Relaxed structures from a DFT study of these cases:
- a Ga dangling bond (backed by three N) with added OH near the interface of SiO2 on the polar faces of GaN
- a Ga dangling bond (backed by three N) near the interface of SiO2 on the polar faces of GaN

They can include metastable forms and reference structures, such as a clean host or a free molecule. Learned potentials proposed many of the starting structures, and made any amorphous part.

A periodic cell (Ga79H6N75O74Si33, charge +2), relaxed in r2SCAN:
267
Lattice="11.4786 0 0 -0.4415 11.4701 0 0.483 -0.349 25.1699" pbc="T T T"
N 2.3 8.852 0.426
N 8.457 7.208 0.505
N 4.587 11.123 0.593
N 9.379 4.191 0.695
N 6.246 4.89 0.739
N 3.219 5.741 0.711
N 0.116 6.489 0.714
N 5.409 8.018 0.677
N 1.887 0.473 0.832
N 1.006 3.478 0.842
N 10.707 9.571 0.815
N 7.714 10.361 0.835
N 10.308 1.195 0.895
N 7.191 1.933 0.886
N 4.108 2.731 0.96
Ga 10.249 7.743 1.242
Ga 4.07 9.354 1.202
Ga 3.715 0.892 1.337
Ga 8.011 5.439 1.257
Ga 1.878 7.069 1.255
Ga 7.194 8.555 1.313
Ga 1.027 10.099 1.299
Ga 6.753 0.121 1.371
Ga 8.971 2.438 1.421
Ga 2.76 4.003 1.427
Ga 11.118 4.747 1.354
Ga 4.995 6.21 1.361
Ga 0.558 1.711 1.482
Ga 5.878 3.194 1.514
Ga 9.448 10.896 1.477
N 1.894 7.049 3.248
N 10.245 7.779 3.239
N 4.087 9.32 3.214
N 6.748 0.126 3.337
N 3.674 0.895 3.322
N 11.139 4.729 3.319
N 8.052 5.499 3.253
N 4.98 6.26 3.311
N 7.184 8.541 3.274
N 1.017 10.071 3.27
N 0.576 1.682 3.408
N 8.944 2.441 3.379
N 5.865 3.195 3.434
N 2.762 3.982 3.367
N 9.41 10.849 3.405
Ga 1.906 0.381 3.938
Ga 9.365 4.241 3.947
Ga 3.211 5.775 3.935
Ga 0.115 6.529 3.887
Ga 8.499 7.264 3.921
Ga 5.409 8.053 3.907
Ga 2.344 8.817 3.914
Ga 10.732 9.546 3.924
Ga 4.541 11.083 3.938
Ga 10.279 1.173 4.002
Ga 7.187 1.902 3.998
Ga 4.082 2.682 3.984
Ga 0.993 3.477 3.978
Ga 6.31 5 3.967
Ga 7.63 10.32 3.957
N 1.89 0.377 5.899
N 7.174 1.912 5.946
N 4.079 2.689 5.947
N 0.991 3.463 5.922
N 9.358 4.239 5.909
N 6.297 5.002 5.929
N 3.225 5.759 5.902
N 0.124 6.526 5.881
N 8.496 7.273 5.896
N 5.423 8.045 5.899
N 2.349 8.817 5.897
N 10.731 9.558 5.888
N 7.63 10.323 5.925
N 4.545 11.088 5.911
N 10.277 1.161 5.954
Ga 3.647 0.884 6.524
Ga 0.583 1.663 6.529
Ga 8.94 2.444 6.532
Ga 5.862 3.212 6.541
Ga 2.749 3.981 6.524
Ga 11.132 4.731 6.494
Ga 1.902 7.029 6.492
Ga 10.257 7.794 6.509
Ga 4.116 9.316 6.546
Ga 1.002 10.076 6.529
Ga 9.406 10.827 6.535
Ga 6.75 0.127 6.559
Ga 8.048 5.506 6.577
Ga 4.982 6.269 6.555
Ga 7.187 8.549 6.556
N 6.756 0.133 8.531
N 3.635 0.885 8.483
N 0.601 1.659 8.487
N 8.933 2.439 8.474
N 5.855 3.222 8.505
N 2.721 3.982 8.492
N 11.116 4.72 8.45
N 1.93 7.019 8.477
N 10.245 7.795 8.482
N 7.195 8.555 8.538
N 4.135 9.321 8.545
N 1 10.069 8.512
N 9.429 10.819 8.503
N 8.023 5.503 8.56
N 4.981 6.262 8.562
Ga 0.117 6.513 8.948
Ga 10.288 1.173 9.049
Ga 4.068 2.691 9.022
Ga 7.178 1.935 9.127
Ga 0.943 3.451 9.107
Ga 9.357 4.208 9.119
Ga 3.231 5.714 9.126
Ga 2.345 8.821 9.057
Ga 4.538 11.146 9.131
Ga 1.888 0.377 9.175
Ga 6.27 4.973 9.237
Ga 8.498 7.276 9.187
Ga 5.462 8.032 9.187
Ga 10.731 9.542 9.174
Ga 7.67 10.345 9.167
N 10.305 1.204 10.941
N 4.023 2.728 10.92
N 0.181 6.532 10.861
N 7.152 1.95 11.083
N 0.852 3.466 11.102
N 9.341 4.205 11.073
N 2.392 8.784 11.064
N 7.741 10.378 11.125
N 4.501 11.181 11.139
N 1.9 0.319 11.166
N 3.206 5.668 11.246
N 8.499 7.257 11.183
N 5.479 8.052 11.22
N 10.776 9.47 11.235
N 6.202 4.965 11.296
Ga 1.905 7 11.36
Ga 4.153 9.369 11.47
Ga 2.642 3.815 11.62
Ga 11.074 4.833 11.589
Ga 6.785 0.167 11.719
Ga 8.953 2.395 11.679
Ga 5.75 3.103 11.716
Ga 10.311 7.623 11.673
Ga 9.55 10.925 11.684
Ga 3.629 1.065 11.779
Ga 0.543 1.577 11.808
Ga 8.019 5.442 11.787
Ga 1.067 10.019 11.84
Ga 7.28 8.629 11.88
Ga 4.938 6.303 11.962
O 2.197 2.264 12.967
O 10.716 6.035 13.09
O 10.963 0.243 13.234
O 4.988 2.114 13.214
O 8.956 1.956 13.446
O 6.185 11.25 13.454
O 8.241 5.293 13.576
O 1.526 9.562 13.584
O 7.426 8.9 13.683
O 4.622 6.743 13.769
H 2.365 2.292 13.925
Si 9.828 0.882 14.273
Si 9.661 5.565 14.264
Si 7.083 10.315 14.405
Si 5.021 2.409 14.814
O 8.479 11.099 14.784
O 3.615 10.452 14.932
O 6.029 3.681 14.966
O 10.213 4.237 14.987
Si 2.275 9.578 14.97
O 2.845 5.334 15.133
Si 3.918 6.557 15.177
O 3.504 2.825 15.298
O 9.649 6.809 15.304
O 2.768 7.899 15.361
O 10.589 1.642 15.487
O 5.423 1.133 15.704
O 6.114 10.168 15.72
O 1.014 3.412 15.753
Si 2.515 3.942 15.945
Si 10.897 3.157 15.97
Si 4.768 11.016 15.982
O 7.368 5.841 16.064
H 2.225 7.692 16.145
Si 6.81 4.309 16.245
O 1.42 9.8 16.282
Si 8.537 6.935 16.463
O 4.721 6.665 16.579
O 7.944 3.276 16.719
O 8.171 8.503 16.678
O 10.422 9.922 16.839
O 5.678 4.406 17.409
O 10.371 3.317 17.507
O 2.752 4.229 17.475
Si 0.393 9.69 17.534
Si 8.959 9.666 17.508
O 4.201 10.787 17.471
O 8.011 10.959 17.696
O 9.141 6.461 17.885
Si 5.293 5.885 17.954
Si 8.839 3.18 18.086
O 0.571 8.199 18.186
O 0.801 10.849 18.582
O 6.626 6.446 18.71
O 8.57 1.8 18.854
Si 2.747 4.895 18.943
Si 4.82 -0.152 19.01
Si 7.947 0.317 19.015
O 4.087 5.818 19.014
O 9.393 9.241 19.017
O 6.353 0.333 19.13
O 8.365 4.357 19.102
O 1.451 5.847 19.109
Si 8.163 5.967 19.088
O 3.898 1.17 19.218
Si 0.978 7.342 19.535
O 2.813 3.648 19.928
O 3.976 10.082 19.991
Si 1.126 -0.115 20.136
O 2.262 8.07 20.172
Si 3.09 2.1 20.293
O 1.612 1.408 20.36
Si 9.385 10.127 20.393
O 8.067 11.053 20.35
O 8.61 6.623 20.474
O 11.216 7.194 20.576
O 10.622 11.154 20.552
Si 2.841 9.383 20.934
O 1.62 10.436 21.066
Si 9.778 7.382 21.305
O 9.455 8.958 21.485
O 3.998 2.209 21.615
O 5.328 0.037 22.323
O 3.236 8.904 22.432
Si 4.838 1.49 22.787
O 9.689 6.764 22.82
O 5.72 8.959 23.392
O 6.063 2.241 23.546
O 4.92 4.465 23.498
O 11.069 4.586 23.532
O 2.329 5.041 23.548
O 1.121 7.647 23.494
O 9.768 2.23 23.61
O 8.373 4.436 23.628
O 6.975 6.559 23.637
O 1.109 1.177 23.709
O 7.785 -0.254 23.785
O 4.276 6.909 23.791
O 8.315 8.625 23.826
Si 2.297 8.693 23.766
O 9.908 10.646 23.813
Ga 5.597 10.7 23.764
O 3.683 1.078 23.919
Ga 0.765 5.897 23.924
Si 8.533 7.038 23.932
O 1.678 10.204 23.855
Si 9.795 3.769 24.038
Ga 6.61 4.01 23.953
Ga 10.845 0.89 24.088
Si 3.778 5.38 24.081
Si 5.737 7.558 24.072
Si 2.315 0.288 24.239
Si 8.441 10.162 24.232
H 7.644 1.554 25.029
H 1.499 3.082 24.987
H 11.131 9.34 24.967
H 4.665 2.409 25.114

A periodic cell (Ga79H6N75O74Si33, charge +2), relaxed in r2SCAN:
267
Lattice="11.4786 0 0 -0.4415 11.4701 0 0.483 -0.349 25.1699" pbc="T T T"
N 2.312 8.853 0.426
N 8.47 7.209 0.508
N 4.602 11.127 0.597
N 9.392 4.191 0.696
N 6.26 4.892 0.74
N 3.232 5.742 0.714
N 0.127 6.489 0.717
N 5.421 8.022 0.679
N 1.902 0.475 0.837
N 1.02 3.478 0.845
N 10.721 9.575 0.818
N 7.73 10.366 0.842
N 10.324 1.197 0.901
N 7.207 1.934 0.89
N 4.121 2.732 0.964
Ga 10.264 7.747 1.244
Ga 4.081 9.359 1.202
Ga 3.729 0.894 1.345
Ga 8.026 5.44 1.258
Ga 1.891 7.071 1.256
Ga 7.209 8.558 1.314
Ga 1.041 10.102 1.303
Ga 6.766 0.125 1.378
Ga 8.986 2.44 1.427
Ga 2.772 4.005 1.43
Ga 11.131 4.747 1.354
Ga 5.008 6.213 1.361
Ga 0.573 1.712 1.49
Ga 5.891 3.196 1.514
Ga 9.465 10.899 1.486
N 1.907 7.058 3.247
N 10.26 7.788 3.24
N 4.1 9.332 3.212
N 6.76 0.133 3.345
N 3.687 0.901 3.331
N 11.156 4.733 3.317
N 8.071 5.505 3.252
N 4.997 6.267 3.31
N 7.201 8.548 3.272
N 1.031 10.083 3.273
N 0.592 1.686 3.418
N 8.96 2.447 3.386
N 5.878 3.2 3.433
N 2.776 3.987 3.37
N 9.428 10.856 3.414
Ga 3.225 5.783 3.932
Ga 0.127 6.533 3.886
Ga 8.516 7.271 3.921
Ga 5.424 8.066 3.898
Ga 2.358 8.829 3.912
Ga 10.752 9.552 3.933
Ga 4.553 11.091 3.949
Ga 1.921 0.386 3.953
Ga 10.295 1.181 4.012
Ga 7.201 1.912 4.002
Ga 4.095 2.689 3.987
Ga 1.007 3.484 3.983
Ga 9.384 4.249 3.951
Ga 6.33 5.004 3.961
Ga 7.645 10.327 3.955
N 1.908 0.388 5.923
N 1.005 3.469 5.927
N 9.383 4.252 5.912
N 6.325 5.005 5.918
N 3.241 5.774 5.894
N 0.134 6.53 5.872
N 8.515 7.284 5.897
N 5.438 8.072 5.881
N 2.361 8.839 5.888
N 10.759 9.567 5.9
N 7.647 10.337 5.92
N 4.554 11.102 5.93
N 10.293 1.174 5.97
N 7.185 1.928 5.951
N 4.091 2.701 5.951
Ga 3.662 0.906 6.546
Ga 0.601 1.675 6.544
Ga 8.95 2.465 6.534
Ga 5.868 3.227 6.546
Ga 2.761 3.997 6.521
Ga 11.155 4.741 6.511
Ga 5.015 6.288 6.517
Ga 1.909 7.051 6.474
Ga 10.279 7.799 6.517
Ga 7.203 8.561 6.545
Ga 9.424 10.83 6.529
Ga 6.768 0.139 6.553
Ga 8.071 5.515 6.579
Ga 4.121 9.322 6.553
Ga 1.027 10.087 6.558
N 1.931 7.055 8.424
N 6.776 0.149 8.524
N 3.653 0.923 8.525
N 0.614 1.664 8.518
N 8.934 2.469 8.476
N 5.847 3.24 8.519
N 2.727 4.014 8.483
N 11.151 4.723 8.473
N 5.041 6.295 8.485
N 10.274 7.802 8.486
N 7.217 8.574 8.522
N 9.445 10.819 8.493
N 8.056 5.51 8.562
N 4.131 9.325 8.557
N 1.032 10.09 8.565
Ga 10.273 1.178 9.007
Ga 3.27 5.793 9.034
Ga 0.157 6.523 8.982
Ga 7.177 1.957 9.121
Ga 4.056 2.747 9.062
Ga 0.972 3.456 9.133
Ga 9.396 4.229 9.149
Ga 2.347 8.796 9.126
Ga 4.561 11.146 9.107
Ga 1.915 0.397 9.204
Ga 6.289 5.001 9.213
Ga 8.52 7.293 9.176
Ga 5.485 8.046 9.165
Ga 10.749 9.549 9.184
Ga 7.685 10.354 9.155
N 10.241 1.192 10.895
N 0.22 6.532 10.872
N 3.958 2.814 10.998
N 3.343 5.805 10.959
N 7.126 1.973 11.082
N 9.402 4.223 11.108
N 7.744 10.387 11.116
N 4.534 11.171 11.101
N 0.909 3.41 11.191
N 8.51 7.281 11.159
N 5.511 8.082 11.204
N 2.386 8.753 11.15
N 10.789 9.491 11.242
N 1.94 0.384 11.311
N 6.233 4.981 11.271
Ga 4.152 9.361 11.462
Ga 2.655 4.121 11.581
Ga 1.933 6.907 11.588
Ga 6.805 0.175 11.706
Ga 3.745 1.057 11.722
Ga 0.443 1.56 11.681
Ga 8.933 2.429 11.667
Ga 5.738 3.143 11.711
Ga 11.159 4.863 11.699
Ga 10.331 7.617 11.668
Ga 9.537 10.916 11.672
Ga 8.048 5.464 11.767
Ga 4.965 6.333 11.89
Ga 7.295 8.638 11.869
Ga 1.078 10.014 11.893
O 1.744 5.373 12.908
O 10.576 6.148 13.079
O 10.951 0.303 13.2
O 4.884 2.037 13.187
O 8.907 1.963 13.424
O 6.169 11.277 13.442
O 8.141 5.342 13.573
O 1.438 9.547 13.646
O 4.529 6.665 13.74
O 7.394 8.915 13.677
H 1.914 5.423 13.866
Si 9.8 0.909 14.249
Si 9.563 5.62 14.256
Si 7.062 10.335 14.392
Si 4.925 2.382 14.785
O 8.473 11.107 14.753
O 5.974 3.633 14.913
O 10.14 4.269 14.926
O 3.587 10.427 14.928
Si 2.237 9.571 15
O 3.42 2.849 15.209
Si 3.918 6.572 15.202
O 2.813 5.374 15.338
O 9.583 6.825 15.335
O 2.752 7.899 15.378
O 10.546 1.68 15.461
O 5.331 1.134 15.708
O 0.935 3.493 15.721
O 6.096 10.2 15.71
Si 10.826 3.205 15.931
Si 2.462 3.891 15.983
Si 4.729 11.011 15.981
O 7.329 5.798 16.068
Si 6.747 4.268 16.203
H 2.215 7.676 16.163
O 1.409 9.799 16.326
Si 8.472 6.913 16.492
O 4.762 6.717 16.573
O 7.864 3.23 16.707
O 8.1 8.478 16.72
O 10.385 9.873 16.827
O 5.595 4.387 17.346
O 10.296 3.352 17.467
O 2.686 4.013 17.54
Si 8.925 9.64 17.515
Si 0.35 9.668 17.549
O 4.171 10.771 17.471
O 7.983 10.937 17.694
Si 5.257 5.863 17.933
O 9.087 6.432 17.905
Si 8.777 3.159 18.065
O 0.542 8.175 18.193
O 0.728 10.836 18.596
O 6.575 6.392 18.73
O 8.547 1.773 18.837
Si 2.693 4.821 18.941
O 4.017 5.77 18.946
Si 4.784 -0.163 19.009
Si 7.917 0.295 19.012
O 9.382 9.235 19.022
O 6.321 0.314 19.128
O 8.3 4.317 19.1
O 1.409 5.8 19.067
Si 8.116 5.927 19.107
O 3.87 1.165 19.218
Si 0.957 7.297 19.524
O 2.77 3.637 20.004
O 3.928 10.071 19.986
Si 1.086 -0.146 20.159
O 2.253 8.01 20.16
Si 3.073 2.079 20.319
O 8.031 11.03 20.348
O 1.607 1.361 20.404
Si 9.357 10.113 20.403
O 8.582 6.583 20.487
O 11.196 7.156 20.569
O 10.581 11.151 20.586
Si 2.808 9.337 20.921
O 1.558 10.355 21.057
Si 9.759 7.354 21.301
O 9.431 8.93 21.479
O 4.012 2.19 21.617
O 5.339 0.028 22.33
O 3.228 8.874 22.417
Si 4.855 1.483 22.793
O 9.688 6.753 22.822
O 5.723 8.958 23.393
O 6.08 2.237 23.546
O 4.928 4.458 23.503
O 11.08 4.586 23.532
O 1.117 7.653 23.505
O 9.784 2.227 23.612
O 8.383 4.429 23.629
O 2.338 5.046 23.551
O 6.985 6.559 23.642
O 1.125 1.176 23.712
O 7.801 -0.255 23.787
O 4.288 6.905 23.794
O 8.325 8.627 23.835
Si 2.304 8.69 23.765
O 9.924 10.644 23.816
Ga 5.613 10.698 23.771
O 3.7 1.083 23.928
Ga 0.773 5.898 23.927
Si 8.541 7.04 23.939
O 1.708 10.209 23.851
Si 9.807 3.767 24.039
Ga 6.621 4.007 23.955
Ga 10.861 0.889 24.093
Si 3.788 5.378 24.084
Si 5.747 7.558 24.076
Si 2.333 0.291 24.245
Si 8.457 10.164 24.239
H 7.661 1.554 25.033
H 1.513 3.078 24.991
H 11.143 9.345 24.971
H 4.673 2.407 25.118

A periodic cell (Ga79H6N75O74Si33, charge +1, net moment 1 μB), relaxed in r2SCAN:
267
Lattice="11.4786 0 0 -0.4415 11.4701 0 0.483 -0.349 25.1699" pbc="T T T"
N 2.3 8.861 0.433
N 8.454 7.215 0.509
N 4.593 11.126 0.601
N 9.377 4.195 0.699
N 6.246 4.892 0.744
N 3.221 5.745 0.714
N 0.114 6.493 0.715
N 5.408 8.024 0.685
N 1.885 0.471 0.846
N 1.007 3.48 0.848
N 10.706 9.575 0.822
N 7.717 10.367 0.842
N 10.312 1.199 0.904
N 7.193 1.936 0.896
N 4.109 2.734 0.967
Ga 10.249 7.748 1.246
Ga 4.07 9.36 1.212
Ga 3.717 0.893 1.341
Ga 8.01 5.444 1.261
Ga 1.878 7.075 1.254
Ga 7.194 8.562 1.321
Ga 1.025 10.099 1.312
Ga 6.755 0.124 1.384
Ga 8.973 2.441 1.428
Ga 2.761 4.008 1.431
Ga 11.119 4.751 1.356
Ga 4.996 6.215 1.365
Ga 0.561 1.714 1.495
Ga 5.88 3.198 1.523
Ga 9.451 10.9 1.488
N 1.897 7.057 3.242
N 10.246 7.789 3.241
N 4.09 9.326 3.22
N 3.679 0.896 3.327
N 11.142 4.733 3.321
N 8.053 5.505 3.256
N 4.987 6.266 3.31
N 7.187 8.548 3.28
N 1.018 10.076 3.279
N 6.752 0.129 3.35
N 0.582 1.686 3.42
N 8.949 2.444 3.384
N 5.871 3.198 3.441
N 2.767 3.986 3.369
N 9.415 10.855 3.415
Ga 3.216 5.783 3.932
Ga 0.118 6.538 3.884
Ga 8.503 7.27 3.927
Ga 5.412 8.058 3.917
Ga 2.347 8.824 3.923
Ga 10.738 9.553 3.942
Ga 1.913 0.382 3.952
Ga 10.284 1.178 4.014
Ga 7.193 1.907 4.011
Ga 4.086 2.683 3.99
Ga 0.998 3.483 3.986
Ga 9.365 4.245 3.95
Ga 6.311 5.006 3.977
Ga 7.637 10.325 3.971
Ga 4.544 11.086 3.954
N 1.9 0.379 5.912
N 4.087 2.688 5.949
N 0.999 3.47 5.929
N 9.356 4.241 5.907
N 6.298 5.005 5.934
N 3.233 5.771 5.885
N 0.127 6.541 5.863
N 8.502 7.279 5.898
N 5.428 8.052 5.9
N 2.353 8.828 5.895
N 10.743 9.571 5.905
N 7.642 10.329 5.938
N 4.55 11.09 5.926
N 10.287 1.168 5.966
N 7.184 1.917 5.958
Ga 3.653 0.888 6.548
Ga 0.595 1.665 6.536
Ga 2.77 4 6.517
Ga 11.132 4.753 6.476
Ga 1.909 7.038 6.492
Ga 10.264 7.802 6.52
Ga 6.757 0.13 6.569
Ga 8.951 2.447 6.551
Ga 5.865 3.214 6.552
Ga 8.05 5.513 6.582
Ga 4.982 6.276 6.57
Ga 7.189 8.552 6.565
Ga 4.115 9.313 6.567
Ga 1.018 10.08 6.566
Ga 9.418 10.837 6.56
N 11.109 4.751 8.417
N 1.937 7.028 8.436
N 6.767 0.136 8.535
N 3.645 0.887 8.51
N 0.624 1.665 8.501
N 8.951 2.437 8.497
N 5.856 3.216 8.514
N 2.752 4.008 8.469
N 10.252 7.808 8.481
N 7.2 8.56 8.541
N 1.023 10.082 8.55
N 9.447 10.84 8.531
N 8.026 5.509 8.557
N 4.983 6.268 8.555
N 4.133 9.309 8.552
Ga 4.062 2.702 9.038
Ga 0.962 3.485 8.999
Ga 0.15 6.537 8.971
Ga 10.322 1.19 9.09
Ga 7.183 1.938 9.139
Ga 9.365 4.221 9.114
Ga 2.344 8.784 9.128
Ga 4.55 11.124 9.13
Ga 1.907 0.387 9.236
Ga 6.264 4.977 9.236
Ga 3.216 5.759 9.181
Ga 8.508 7.284 9.192
Ga 5.466 8.025 9.206
Ga 10.751 9.546 9.192
Ga 7.679 10.345 9.167
N 0.209 6.582 10.844
N 0.904 3.781 10.925
N 10.371 1.229 10.999
N 3.986 2.711 10.952
N 7.158 1.948 11.095
N 9.332 4.209 11.066
N 2.405 8.735 11.084
N 7.749 10.372 11.124
N 4.547 11.137 11.124
N 3.224 5.701 11.177
N 8.497 7.269 11.182
N 5.49 8.031 11.238
N 10.794 9.49 11.237
N 1.957 0.316 11.262
N 6.206 4.939 11.257
Ga 4.142 9.326 11.487
Ga 2.664 3.898 11.591
Ga 11.018 4.936 11.569
Ga 6.806 0.157 11.717
Ga 8.962 2.413 11.697
Ga 5.741 3.101 11.729
Ga 10.323 7.637 11.669
Ga 9.532 10.893 11.682
Ga 3.734 1.001 11.783
Ga 7.997 5.45 11.773
Ga 1.881 6.975 11.803
Ga 7.266 8.619 11.9
Ga 1.125 9.951 11.882
Ga 4.934 6.253 11.981
Ga 0.513 1.308 12.077
O 1.665 2.529 12.982
O 10.623 6.073 13.054
O 4.887 2.058 13.198
O 10.913 0.175 13.292
H 1.643 6.906 13.306
O 6.643 -0.143 13.461
O 8.955 1.947 13.453
O 8.19 5.282 13.56
O 1.451 9.753 13.646
O 7.38 8.947 13.694
O 4.808 6.334 13.801
H 1.476 2.731 13.92
Si 9.606 5.581 14.245
Si 9.785 0.88 14.321
Si 7.03 10.353 14.435
Si 4.968 2.443 14.801
O 8.439 11.114 14.844
O 6.084 3.634 14.861
O 10.178 4.246 14.935
O 3.196 8.101 14.862
Si 2.37 9.496 14.933
O 3.495 10.679 14.956
Si 3.925 6.68 15.112
O 3.506 2.995 15.237
O 2.767 5.511 15.259
O 9.623 6.823 15.276
O 10.601 1.668 15.474
O 1.005 3.462 15.629
O 6.034 10.231 15.718
O 5.383 1.218 15.753
Si 10.895 3.2 15.932
Si 2.497 4.062 15.923
O 7.359 5.857 16.016
Si 4.684 11.094 15.988
Si 6.788 4.324 16.156
O 1.518 9.527 16.29
Si 8.512 6.954 16.435
O 4.749 6.765 16.539
O 8.177 8.531 16.638
O 7.93 3.317 16.687
O 10.492 9.878 16.851
O 5.622 4.435 17.283
O 10.368 3.363 17.465
O 2.617 4.142 17.497
Si 0.484 9.586 17.507
Si 9.01 9.656 17.481
O 4.182 10.816 17.494
O 8.096 10.978 17.669
Si 5.265 5.922 17.856
O 9.111 6.476 17.858
Si 8.829 3.211 18.045
O 0.505 8.165 18.303
O 0.915 10.793 18.517
O 6.6 6.424 18.672
O 8.575 1.822 18.806
Si 2.738 4.871 18.928
O 4.066 5.804 18.924
Si 4.862 -0.173 19.026
Si 7.999 0.321 18.982
O 9.351 9.191 19.001
O 6.407 0.282 19.117
O 8.365 4.368 19.085
Si 8.136 5.977 19.059
O 1.448 5.805 19.194
O 3.981 1.165 19.285
Si 0.983 7.304 19.596
O 2.88 3.647 19.944
O 4.025 10.049 20.006
Si 1.187 -0.146 20.052
O 2.27 8.043 20.23
O 1.63 1.395 20.282
Si 3.109 2.094 20.297
O 8.134 11.084 20.328
Si 9.415 10.103 20.35
O 8.596 6.628 20.452
O 10.683 11.095 20.458
O 11.228 7.138 20.652
Si 2.867 9.374 20.937
O 1.67 10.456 21.047
Si 9.766 7.369 21.299
O 9.468 8.955 21.472
O 3.942 2.199 21.674
O 5.346 0.045 22.322
O 3.245 8.931 22.46
Si 4.828 1.481 22.802
O 9.66 6.756 22.819
O 5.729 8.964 23.401
O 4.922 4.476 23.498
O 11.063 4.592 23.537
O 1.123 7.649 23.503
O 6.045 2.241 23.569
O 9.775 2.23 23.617
O 8.365 4.421 23.631
O 2.327 5.042 23.558
O 1.121 1.193 23.727
O 6.971 6.565 23.651
O 7.789 -0.242 23.797
O 4.273 6.915 23.798
O 8.318 8.638 23.829
Si 2.291 8.703 23.772
Ga 5.601 10.706 23.767
O 9.914 10.653 23.822
Ga 0.762 5.901 23.919
Si 8.526 7.052 23.937
O 1.643 10.202 23.868
O 3.702 1.033 23.952
Si 9.792 3.771 24.041
Ga 6.605 4.008 23.959
Ga 10.856 0.896 24.096
Si 3.777 5.385 24.084
Si 5.734 7.564 24.081
Si 8.445 10.173 24.238
Si 2.311 0.281 24.254
H 7.644 1.554 25.039
H 1.5 3.078 24.994
H 11.134 9.349 24.975
H 4.676 2.411 25.121
